Computed values

monoclinic (P21/c) ZrO2 with Ti on 6.25% of the cation sites, clamped to the polar phase's (111) plane at -2% biaxial strain, in its own lowest orientation, one quasi-random Zr30Ti2O64 cell by r2SCAN (remark: not checked against measurements; the monoclinic phase is strongly distorted) -> theoretical band gap (counting any defect levels) 3.79 eV
AlN (wurtzite), Gd content 8.33% of cation sites, (0001) film, in-plane biaxial strain -3%, a single quasi-random Al44Gd4N48 configuration by LDA (remark: the same calculation in HSE06 missed its lab check; 4f levels left out) -> theoretical band gap (counting any defect levels) 3.77 eV
polar orthorhombic Hf0.5Zr0.5O2 (space group 29) with cation-site Mg at 3.12% and compensating O vacancies on 1.56% of the O sublattice, (001) film, biaxial strain ε = -1%, one Zr16Hf15MgO63 quasirandom cell, lowest-lying unconstrained +P to −P path found, 32 f.u. by HSE06 on r2SCAN+rVV10 geometries -> theoretical band gap (at the transition state) 5.38 eV
polar orthorhombic Hf0.5Zr0.5O2 (space group 29) with cation-site Al at 6.25% and compensating O vacancies on 1.56% of the O sublattice, (001) film, in-plane biaxial strain +1%, a single quasi-random Hf15Zr15Al2O63 configuration by HSE06 on r2SCAN+rVV10 geometries (remark: not checked against measurements) -> theoretical band gap (counting any defect levels) 5.11 eV